First-principles data

In$_{5}$N$_{4}$P (R3m) by PET-OMat-S (machine-learned potential) (remark: without LO-TO splitting) => highest phonon wavenumber at q = 0 (without LO–TO splitting) 534 cm-1
Ni$_{6}$FeSb (Cmmm) by r2SCAN meta-GGA (remark: without LO-TO splitting) => highest phonon wavenumber at q = 0 (without LO–TO splitting) 286 cm-1